First-principles data

Calculations on Ga solute atom in the Σ7 (321)/[-111] symmetric tilt GB in face-centred cubic Al (substituting for Al 0.5 Å from the boundary plane, one solute atom per 1.19 nm²) with r²SCAN (remark: this method missed its lab check) yield a segregation energy ΔE_seg from a bulk Al substitutional site (negative if bound) of -0.29 eV.